When the (0001) surface of PtPd3Bi8 in R-3 (7.8 Å film) is calculated with hybrid DFT (HSE06) (remark: doubtful: it includes the strain energy of another functional's geometry), the surface energy is 0.64 J/m2.